DFT results

Crystal, Space group, Case, Method, Remark, Result
V₄Pt, "R3̄m, No. 166", -, WC, -, "near-Fermi-level density of states (DOS, window half-width ≈ 0.2 eV) 1.053 states/eV per atom"
Sc₂O, -, "(101) film, about 12 Å thick, with Lu for the outermost Sc", r²SCAN, -, "near-Fermi-level density of states (DOS, window half-width ≈ 0.2 eV) 0.823 states/eV per atom"
Ca2AuGe2, C2/m, "(010) surface, 8.9 Å film", HSE, -, "near-Fermi-level density of states (DOS, window half-width ≈ 0.2 eV) 0.266 states/eV per atom"
MoCoNi₂, "I4/mmm, No. 139", -, r²SCAN, -, "near-Fermi-level density of states (DOS, window half-width ≈ 0.2 eV) 0.988 states/eV per atom; Fermi-surface average of vF 2.488 10⁵ m/s"
FeCo₄Al₃(1 1 0) slab, "P4/mmm, No. 123", 8.0 Å film, GGA-PBEsol, -, "near-Fermi-level density of states (DOS, window half-width ≈ 0.2 eV) 0.702 states/eV per atom; spin polarization near EF -17.20 %; maximum local spin moment 2.829 μB"
Sb4Se3Te3, Immm, -, DFT-LDA, -, "near-Fermi-level density of states (DOS, window half-width ≈ 0.2 eV) 0.592 states/eV per atom"
Ba₂Au₂Sn(1 0 0) slab, "Immm, No. 71", 9.5 Å film, DFT-LDA, doubtful, "near-Fermi-level density of states (DOS, window half-width ≈ 0.2 eV) 0.467 states/eV per atom"
Ag₅Cu₄(101̄0) slab, "P31m, No. 157", 12.4 Å film, r2SCAN+D3(BJ), -, "near-Fermi-level density of states (DOS, window half-width ≈ 0.2 eV) 0.276 states/eV per atom"
Au₃Sn₂Bi(0 1 0) slab, "P2₁/m, No. 11", 8.4 Å film, HSE, -, "near-Fermi-level density of states (DOS, window half-width ≈ 0.2 eV) 0.349 states/eV per atom"
Ta₄NbC₄(0 0 1) slab, "I4/m, No. 87", 6.7 Å film, GGA-PBEsol, doubtful, "near-Fermi-level density of states (DOS, window half-width ≈ 0.2 eV) 0.378 states/eV per atom"
Ti₂PtNi₂, "P4/mbm, No. 127", -, DFT-LDA, -, "near-Fermi-level density of states (DOS, window half-width ≈ 0.2 eV) 0.619 states/eV per atom"
Ti₅Te₄(1 0 1) slab, "I4/m, No. 87", 10.3 Å film, r²SCAN, -, "near-Fermi-level density of states (DOS, window half-width ≈ 0.2 eV) 0.869 states/eV per atom"